Simulation summary

A chromium dopant on a hafnium site in baddeleyite-type HfO2 (charge +2, spin 1, about C1 symmetry, nucleus: O with 1 Cr at 1.76 Å and 2 Hf at 2.16 to 2.19 Å, 1.76 Å from the atom with the most spin) was studied in r2SCAN on HSE06 geometries (remark: a lower, rearranged state exists; in a test radical the isotropic part was over 25% off the all-electron value), where its ¹⁷O A_iso equals -0.92 MHz and its axial component of the ¹⁷O hyperfine tensor, (A∥ − A_iso)/2 equals -6.22 MHz.
A copper dopant on a hafnium site in ordered Hf0.5Zr0.5O2 (space group Pc, no. 7) (polar orthorhombic phase, Hf and Zr in alternate (001) planes, charge +2, spin 3/2, about C1 symmetry, nucleus: O with 2 Zr at 2.09 Å, 1 O at 2.19 Å and 1 Hf at 2.65 Å, 3.56 Å from the atom with the most spin) was studied in DD-PBE0 on HSE06 geometries (remark: a lower, rearranged state exists), where its ¹⁷O A_iso equals -13.3 MHz, its axial component of the ¹⁷O hyperfine tensor, (A∥ − A_iso)/2 equals -32.6 MHz, its ¹⁷O CQ equals -9.94 MHz and its site spin magnetisation (Voronoi-cell integration) equals 0.617 electrons.
Within PBEsol on HSE06 geometries, a copper dopant on a zirconium site in monoclinic ZrO2 (space group P21/c, no. 14) (charge +2, spin 3/2, about C1 symmetry, nucleus: O with 1 Cu at 1.84 Å and 2 Zr at 2.36 to 2.42 Å, with the most spin) (remark: a lower, rearranged state exists; the ground state is unsure) is found to have a ¹⁷O A_iso of -9.09 MHz, an axial component of the ¹⁷O hyperfine tensor, (A∥ − A_iso)/2 of -24.5 MHz, a ¹⁷O CQ of -4.58 MHz and a site spin magnetisation (Voronoi-cell integration) of 0.595 electrons.
A copper dopant on a titanium site in anatase (TiO2) (charge -1, spin 1, about D2d symmetry, nucleus: O with 2 Ti at 1.88 to 1.94 Å and 1 Cu at 1.96 Å, 1.96 Å from the atom with the most spin, mean of 4 alike) was studied in r2SCAN on HSE06 geometries (remark: in a test radical the isotropic part was over 25% off the all-electron value), where its ¹⁷O A_iso equals -34.9 MHz and its axial component of the ¹⁷O hyperfine tensor, (A∥ − A_iso)/2 equals -10.3 MHz.
Within DD-PBE0 on HSE06 geometries, a defect pair of a fluorine dopant on an oxygen site and a missing zinc atom in wurtzite ZnO (space group P63mc, no. 186) (charge +1, spin 1, about Cs symmetry, nucleus: O with 3 Zn at 1.90 Å, 3.43 Å from the atom with the most spin) is found to have a ¹⁷O A_iso of -5.85 MHz, an axial component of the ¹⁷O hyperfine tensor, (A∥ − A_iso)/2 of -5.07 MHz, a ¹⁷O CQ of 2.28 MHz and a site spin magnetisation (Voronoi-cell integration) of 0.068 electrons.
Nb on Si's site in α-quartz SiO2 (space group P3221) (charge -1, spin 1, about C2 symmetry, nucleus: O with 1 Si at 1.58 Å and 1 Nb at 2.02 Å, 2.02 Å from the atom with the most spin, mean of 2 alike) was studied in DD-PBE0 on HSE06 geometries, where its ¹⁷O A_iso equals 1.74 MHz, its axial component of the ¹⁷O hyperfine tensor, (A∥ − A_iso)/2 equals 2.84 MHz, its ¹⁷O CQ equals -2.85 MHz and its site spin magnetisation (Voronoi-cell integration) equals 0.100 electrons.
A vanadium dopant on a gallium site in indium gallium zinc oxide (InGaZnO4) (space group P2/m, no. 10) (Ga and Zn ordered in rows, charge +1, spin 1/2, about Cs symmetry, nucleus: O with 1 Ga at 1.87 Å, 2 Zn at 2.02 Å and 1 V at 2.12 Å, 2.12 Å from the atom with the most spin) was studied in DD-PBE0 on HSE06 geometries, where its ¹⁷O A_iso equals 2.52 MHz, its axial component of the ¹⁷O hyperfine tensor, (A∥ − A_iso)/2 equals -1.05 MHz, its ¹⁷O CQ equals -2.54 MHz and its site spin magnetisation (Voronoi-cell integration) equals 0.005 electrons.
Si on Hf's site in HfSiO4 (space group I41/amd) (charge +1, spin 1/2, about C1 symmetry, nucleus: O with 1 Si at 1.57 Å and 1 Hf at 2.05 Å, 2.57 Å from the atom with the most spin) was studied in PBEsol on HSE06 geometries (remark: a lower, rearranged state exists), where its ¹⁷O A_iso equals -11.3 MHz, its axial component of the ¹⁷O hyperfine tensor, (A∥ − A_iso)/2 equals -23.1 MHz, its ¹⁷O CQ equals -2.26 MHz and its site spin magnetisation (Voronoi-cell integration) equals 0.147 electrons.
Within r2SCAN on HSE06 geometries, a boron dopant on a silicon site in Si2N2O (space group Cmc21, no. 36) (charge +1, spin 1, about C1 symmetry, nucleus: O with 2 Si at 1.61 to 1.65 Å, 2.68 Å from the atom with the most spin) (remark: in a test radical the isotropic part was over 25% off the all-electron value) is found to have a ¹⁷O A_iso of -6.46 MHz and an axial component of the ¹⁷O hyperfine tensor, (A∥ − A_iso)/2 of -2.63 MHz.
Within DD-PBE0 on HSE06 geometries, a missing gallium atom in β-Ga2O3 (charge +1, spin 1, on the Ga site with 4 O at a mean 1.84 Å, about C1 symmetry, nucleus: O with 2 Ga at 1.97 to 1.99 Å, with the most spin) (remark: a lower, rearranged state exists; the state is in doubt) is found to have a ¹⁷O A_iso of -23.7 MHz, an axial component of the ¹⁷O hyperfine tensor, (A∥ − A_iso)/2 of -68.2 MHz, a ¹⁷O CQ of -14.9 MHz and a site spin magnetisation (Voronoi-cell integration) of 0.944 electrons.
Within HSE, a defect pair of a germanium dopant on an aluminum site and a missing aluminum atom in α-Al2O3 (charge +1, spin 3/2, about C3 symmetry, nucleus: O with 4 Al at 1.84 to 2.02 Å, 2.74 Å from the atom with the most spin, mean of 3 alike) (remark: a state with opposed spins is lower; the ground state is unsure) is found to have a ¹⁷O A_iso of -0.85 MHz, an axial component of the ¹⁷O hyperfine tensor, (A∥ − A_iso)/2 of -1.14 MHz, a ¹⁷O CQ of 1.88 MHz, an asymmetry parameter η of 0.54, a site spin magnetisation (Voronoi-cell integration) of 0.019 electrons and an integrated p spin density inside the atomic PAW sphere of 0.017 electrons.
Within HSE, a scandium dopant on an indium site in bixbyite In2O3 (charge +1, spin 1/2, on the In site with 6 O at a mean 2.19 Å, about C1 symmetry, nucleus: O with 4 In at 2.12 to 2.30 Å, 2.74 Å from the atom with the most spin) is found to have a ¹⁷O A_iso of -10.3 MHz, an axial component of the ¹⁷O hyperfine tensor, (A∥ − A_iso)/2 of -16.5 MHz, a ¹⁷O CQ of -1.77 MHz, an asymmetry parameter η of 0.35, a site spin magnetisation (Voronoi-cell integration) of 0.093 electrons and a PAW-sphere s spin population of the atom of 0.002 electrons.
Al on La's site in hexagonal La2O3 (space group P-3m1) (charge +1, spin 1/2, about Cs symmetry, nucleus: O with 5 La at 2.67 to 2.80 Å and 4 O at 2.96 to 3.01 Å, with the most spin) was studied in DD-PBE0 on HSE06 geometries, where its ¹⁷O A_iso equals -40.1 MHz, its axial component of the ¹⁷O hyperfine tensor, (A∥ − A_iso)/2 equals -125 MHz, its ¹⁷O CQ equals -15.6 MHz and its site spin magnetisation (Voronoi-cell integration) equals 0.873 electrons.
A defect pair of a nitrogen dopant on an oxygen site and the hydrogen interstitial in rutile SnO2 (charge +1, spin 1/2, about Cs symmetry, nucleus: O with 3 Sn at 2.06 to 2.07 Å, 2.93 Å from the atom with the most spin, mean of 2 alike) was studied in r2SCAN on HSE06 geometries (remark: a lower, rearranged state exists; in a test radical the isotropic part was over 25% off the all-electron value), where its ¹⁷O A_iso equals -0.52 MHz and its axial component of the ¹⁷O hyperfine tensor, (A∥ − A_iso)/2 equals -1.99 MHz.
A magnesium–oxygen divacancy in magnesium oxide (MgO) (space group Fm-3m, no. 225) (charge -1, spin 1/2, about C4v symmetry, nucleus: O with 6 Mg at 2.09 to 2.14 Å, 2.09 Å from the atom with the most spin, mean of 4 alike) was studied in r2SCAN on HSE06 geometries (remark: in a test radical the isotropic part was over 25% off the all-electron value), where its ¹⁷O A_iso equals -23.3 MHz and its axial component of the ¹⁷O hyperfine tensor, (A∥ − A_iso)/2 equals -3.93 MHz.
An oxygen divacancy in cubic Y2O3 (space group Ia-3, no. 206) (charge -1, spin 1/2, about C2 symmetry, nucleus: O with 4 Y at 2.22 to 2.34 Å, 2.34 Å from the atom with the most spin, mean of 2 alike) was studied in DD-PBE0 on HSE06 geometries, where its ¹⁷O A_iso equals -6.41 MHz, its axial component of the ¹⁷O hyperfine tensor, (A∥ − A_iso)/2 equals -2.41 MHz, its ¹⁷O CQ equals -1.09 MHz and its site spin magnetisation (Voronoi-cell integration) equals 0.052 electrons.
A missing titanium atom in tetragonal TiSrO3 (space group I4/mcm, no. 140) (charge -1, spin 1/2, about C1 symmetry, nucleus: O with 1 O at 1.32 Å and 2 Sr at 2.49 to 2.50 Å, part of the defect and with the most spin) was studied in HSE (remark: this charge is never the stable one; the state is in doubt; some of the distortion may be the host's own), where its ¹⁷O A_iso equals -47.6 MHz, its axial component of the ¹⁷O hyperfine tensor, (A∥ − A_iso)/2 equals -89.4 MHz, its ¹⁷O CQ equals 16.2 MHz, its asymmetry parameter η equals 0.82, its site spin magnetisation (Voronoi-cell integration) equals 0.516 electrons and its PAW-sphere s spin population of the atom equals 0.009 electrons.